## amorphous In-Ga-Zn oxide (In:Ga:Zn = 1:1:2), O atom (bonded to 4 Zn; 3.57 Å from the defect) at an O vacancy with one H 3.1 Å away (charge -1; as H on metal; the missing O was bonded to 1 In, 1 Ga and 2 Zn; the metals nearest to the vacant site are In at 1.7 Å, In at 2.1 Å, Zn at 2.2 Å, Ga at 2.7 Å and Zn at 3.2 Å)
r2SCAN meta-GGA results
remark: not checked against measurements; a learned potential made the glass; metals trap two of the electrons, and in HSE06 such forms are almost never as stable as charge +1; includes a lasting rearrangement of the glass; without the cell's charged background, about 0.2 eV higher per unit of positive charge; with the core hole its sign may differ
O 1s BE shift (initial state only) vs. mean O BE of the defect-free film: -0.26 eV
initial-state oxygen 1s core-electron binding energy minus that of the same atom without the defect: -0.13 eV

## C(100)-(2×1):H diamond, singly H-terminated dimer atoms, etch step H2O2(g) → H2O (near the surface, with no covalent bond to it) + O (on a further C and a further H), with the surface's C-H parted (the first reaction of H2O2 near the C-C back bond of (*C)2(*CH)CH), 1.01 nm² cell
HSE06-D3(BJ)//r²SCAN+rVV10 results
remark: not checked against measurements
reactant adsorption energy before reaction (negative means binding): -0.18 eV
ΔE from the separated reactants to the product: -3.13 eV

## the reaction MoH2(EtCp)2* + O* → MoH2(cyclo[C(CH2CH2)CHCHCHCH])(EtCp)* + OH* on Mo(110) precovered with 9.1 O per nm², 1.75 nm² cell
optB88-vdW//rev-vdW-DF2 results
remark: the same calculation in rev-vdW-DF2 missed its lab check on clean surfaces' barriers; the clean surface's cell may differ in width
difference in gas-referenced transition-state energy between the covered and clean surfaces (covered − clean): 2.00 eV

## amorphous oxide with a metal composition of In:Ga:Zn = 5:1:6, H atom (of a hydroxyl; nearest O at 0.968 and 2.08 Å; its O has Zn at 2.11 Å (which has 5 O), In at 2.15 Å (5 O)) at interstitial H (charge -1; as a hydroxyl; nearest metals In at 2.7 Å, Zn at 2.7 Å, Ga at 2.8 Å, Zn at 2.8 Å and Zn at 3.3 Å)
HSE06 on r²SCAN geometries results
remark: such values missed their lab check, which had only other elements; a learned potential made the glass; it may ionize in a larger cell; metals trap two of the electrons, and in HSE06 such forms are almost never as stable as charge +1
²H quadrupole coupling constant C_Q: 0.288 MHz
quadrupole asymmetry parameter η: 0.02

## AlN, Ca–Zn defect pair (Ca_Al–Zn_Al), charge +1, spin 3/2, about Cs symmetry, nucleus: Zn with 4 N at 1.97 to 2.07 Å, part of the defect, 3.96 Å from the atom with the most spin
DD-PBE0 on HSE06 geometries results
remark: a state with opposed spins is lower; the ground state is unsure
quadrupole coupling constant of ⁶⁷Zn: 31.8 MHz
atomic spin population (Voronoi partitioning): 0.038 electrons

## InGaZnO4 in P2/m, Hf–W defect pair (Hf_In–W_In), with its cations ordered, on the In site with 6 O neighbours at a mean 2.19 Å and the In site with 6 O neighbours at a mean 2.19 Å, net spin 1 μB at charge +3 and 2 μB at charge +2, in a metastable form at charge +2
HISS results
remark: the pair isn't bound at some charges; such barriers missed their lab check, and real ones can be far lower
electron capture barrier Eb (classical, CCD, initial charge state q = +3): 0.00 eV
nonradiative electron capture barrier in the Marcus approximation, charge state +3 before capture: 0.00 eV
Marcus hole-capture barrier, q = +2: 0.75 eV

## wurtzite ZnO with Cd on 25% of the cation sites, (0001) film at -2% biaxial strain, one quasi-random Zn36Cd12O48 cell, lowest unconstrained path found for polarization reversal in 48 formula units
DFT (PBEsol) results
remark: not checked against measurements
polarization switching barrier: 60.9 meV per formula unit

## amorphous SiBCN with 8% H (modelled as Si28B24N54C8H10), reaction B-N + CH3OH → B-OCH3 + H-N of one molecule with one B-N bond, at one 1.47 Å bond picked for a low product, with the attacked B bonded to 3 N, and the leaving N to 3 B at angles of 96° and 118° to the bond, before the molecule comes
r²SCAN+rVV10 results
remark: the glass is a bond-switching model
attacked-B Bader charge: 2.28 e
Bader charge of the leaving nitrogen: -2.25 e

## unsupported 5-cation-layer Hf0.5Zr0.5O2 (111) slab cleaved from the centrosymmetric orthorhombic Pbcn phase, indexed on a 4.9 × 5.7 × 5.2 Å cell, Hf and Zr in alternate planes, with 1 HF taken up on each face per 48 Å² cell
r²SCAN+rVV10 results
remark: not checked against measurements; it may have no barrier to the lower form; sensitive to the arrangement of H; only metastable; the k-mesh can miss a band edge
depth of the bulk conduction band minimum below the higher of the two surface vacuum levels: 2.87 eV
electron affinity E_vac − EC (bulk EC, lower of the two faces' vacuum levels): 2.78 eV

## RuSi in Pm-3m, Ru-site Pd (Pd_Ru), rich limits set by the pure elements or spontaneous vacancies, ignoring other compounds
optB86b-vdW on r²SCAN geometries results
remark: not checked against measurements; may not be converged with the cell's size
dissolution energy of Pd from bulk Pd (Ru-rich): 0.84 eV
dissolution energy of Pd from bulk Pd (Si-rich): 0.24 eV

## first intermediate in the cleavage of the Ta–O bond of the Ta2O5 cluster model TaO(OH)2-OTaO(OH)2 by H3PO4 in aqueous solution, 2 further explicit waters, etchant at 1 mol/L, a path on which the metal first binds the new group; at this point: with the bond whole and a new group other than water on the metal
B3LYP-D4/C-PCM results
Ta-O bond distance (bond to the leaving group): 2.029 angstrom

## amorphous indium-gallium oxide (2:1 In:Ga), In atom (bonded to 6 O; to 5 O without the defect; 2.56 Å from the defect) at interstitial H (charge -1; as a hydroxyl; nearest metals In at 2.5 Å, In at 2.6 Å, In at 2.7 Å, Ga at 2.8 Å and Ga at 3.1 Å)
r2SCAN meta-GGA results
remark: such values missed their lab check, which had only other elements; a learned potential made the glass; metals trap two of the electrons, and in HSE06 such forms are almost never as stable as charge +1; includes a lasting rearrangement of the glass; the sign means little, as η is near 1
¹¹⁵In C_Q: -306 MHz
quadrupole asymmetry parameter η: 0.95

## C2H6* on Rh(100)
optB88-vdW//rev-vdW-DF2 results
remark: the same calculation in rev-vdW-DF2 missed its lab check on binding energies
adsorption free energy in the harmonic approximation at 200 °C and 10 Pa: 0.59 eV
adsorption free energy in the harmonic approximation at 300 °C and 10 Pa: 0.79 eV
adsorption free energy in the harmonic approximation at 400 °C and 10 Pa: 0.98 eV

## interstitial O near the SiO2/Si(110) interface, 5.7 Å into the amorphous SiO2 from interface 2, bonded to 1 H + 1 O at charge 0, bonded to 1 H + 1 Si at charge -2
TASK results
remark: one site in one model; a metastable level in HSE06; the defect moves or rebonds away from this site; the same calculation in HSE06 missed its lab check
(0/-1) charge transition level above the Si VBM: 0.64 eV

## H_O in a-InYO (In:Y = 5:1)
r2SCAN meta-GGA results
remark: a learned potential made the glass; not checked against measurements; the RPA puts such levels lower in energy; some of its traps are shallow in r2SCAN, and may ionise in a larger cell
standard deviation of the (+1/-1) charge transition level over sites: 0.24 eV
site-to-site variation (standard deviation) of the +1/-1 level, after any energetically favorable hop at each charge: 0.23 eV

## gaseous SH(NEtMe), name: (ethylmethylamido)hydridosulfur
G0W0@ωB97X-D3(BJ)//ωB97X-D3(BJ) results
EB of occupied level 7 (numbered from the HOMO, degenerate levels grouped): 14.9 eV
EB of occupied level 8 (numbered from the HOMO, degenerate levels grouped): 16.0 eV
EB of occupied level 9 (numbered from the HOMO, degenerate levels grouped): 16.3 eV
EB of occupied level 10 (numbered from the HOMO, degenerate levels grouped): 19.4 eV